DFT results

RbSrPd4 (F-43m, cubic), point defect H_i by DFT (r2SCAN) -> interstitial hydrogen binding energy 0.61 eV, partial atomic volume of a single added H atom 7.5 Å³, Δμ_tot of the cell upon incorporation of a single H atom 0.00 μB
ZrTa4B10 (Cmmm, orthorhombic), point defect H_i by DFT (r2SCAN) -> interstitial hydrogen binding energy -2.38 eV, partial atomic volume of a single added H atom 2.8 Å³, Δμ_tot of the cell upon incorporation of a single H atom 0.00 μB
HoPtIn (P-62m, hexagonal), point defect H_i by DFT (r2SCAN) (remark: 4f moments left out) -> interstitial hydrogen binding energy 0.39 eV, partial atomic volume of a single added H atom 5.4 Å³, Δμ_tot of the cell upon incorporation of a single H atom 0.00 μB
ThOsSi3 (I4mm), interstitial H by DFT (r2SCAN) -> interstitial hydrogen binding energy -0.60 eV, partial atomic volume of a single added H atom 3.8 Å³, Δμ_tot of the cell upon incorporation of a single H atom 0.00 μB
half-Heusler TbNiSb (F-43m), interstitial H by DFT (r2SCAN) (remark: 4f moments left out) -> interstitial hydrogen binding energy -0.72 eV, partial atomic volume of a single added H atom 5.9 Å³, Δμ_tot of the cell upon incorporation of a single H atom 0.00 μB
DyMgPd (P-62m), interstitial H by DFT (r2SCAN) (remark: 4f moments left out) -> interstitial hydrogen binding energy 0.44 eV, partial atomic volume of a single added H atom 3.0 Å³, Δμ_tot of the cell upon incorporation of a single H atom 0.00 μB
DyNi12B6 (R-3m, rhombohedral), point defect H_i by DFT (r2SCAN) (remark: 4f moments left out) -> interstitial hydrogen binding energy -0.05 eV, partial atomic volume of a single added H atom 2.4 Å³, Δμ_tot of the cell upon incorporation of a single H atom 0.00 μB
ZrIr2Si2 (I4/mmm, tetragonal), point defect H_i by DFT (r2SCAN) -> interstitial hydrogen binding energy -0.88 eV, partial atomic volume of a single added H atom 2.2 Å³, Δμ_tot of the cell upon incorporation of a single H atom 0.00 μB
MoAlGe (Fdd2, orthorhombic), point defect H_i by DFT (r2SCAN) -> interstitial hydrogen binding energy -0.40 eV, partial atomic volume of a single added H atom 3.0 Å³, Δμ_tot of the cell upon incorporation of a single H atom 1.59 μB
TbRhSi3 (I4mm, tetragonal), point defect H_i by DFT (r2SCAN) (remark: 4f moments left out) -> interstitial hydrogen binding energy -0.68 eV, partial atomic volume of a single added H atom 4.7 Å³, Δμ_tot of the cell upon incorporation of a single H atom 0.00 μB
LaIr2Si2 (I4/mmm), interstitial H by DFT (r2SCAN) -> interstitial hydrogen binding energy -0.52 eV, partial atomic volume of a single added H atom 2.3 Å³, Δμ_tot of the cell upon incorporation of a single H atom 0.00 μB
GdPt2B2C (I4/mmm, tetragonal), point defect H_i by DFT (r2SCAN) -> interstitial hydrogen binding energy -1.18 eV, partial atomic volume of a single added H atom 2.8 Å³, Δμ_tot of the cell upon incorporation of a single H atom 0.01 μB